Computed values

DFT (PBEsol) gives CsKAgInBr6 in No. 216 (remark: doubtful: the cell and its end members may not have kept one structure) an energy of mixing from Cs2AgInBr6 and K2AgInBr6 in the Fm-3m structure of 0.430 meV/atom.